With GGA-PBEsol, we obtain for hexagonal MoP [P6̄m2] (WC-type crystal, [21̄1̄0] tensile test, cell otherwise free to relax) (remark: the same calculation in r2SCAN missed its lab check) an ideal tensile strength (first maximum of the true stress) of 22.5 GPa. With RPBE, we obtain for WSi2 [I4/mmm] (C11b structure, under a constant hydrostatic pressure of 8 GPa, in tension along [001], other stresses relaxed, stress and strain counted from the hydrostatic state) (remark: not checked against measurements; in r2SCAN an instability sets in before the peak) an ideal tensile strength (first maximum of the true stress) of 40.2 GPa and a nominal tensile strain at the stress maximum of 20 %. With r²SCAN, we obtain for hexagonal Si₃N₄ [P6₃/m] (β-Si₃N₄-type phase, tensile loading in the [21̄1̄0] direction, all other stresses zero) (remark: this method missed its lab check) an ideal tensile strength (first maximum of the true stress) of 59.9 GPa and an ideal strength to Young's modulus ratio of 0.174. Calculations on cubic GaAs [F4̄3m] (tensile axis [100], superimposed isotropic tension held at 2 GPa, remaining stresses relaxed, with the hydrostatically expanded crystal as the stress and strain reference) with r²SCAN (remark: not checked against measurements) yield an ideal tensile strength (first maximum of the true stress) of 19.0 GPa and a nominal tensile strain at the stress maximum of 32.5 %.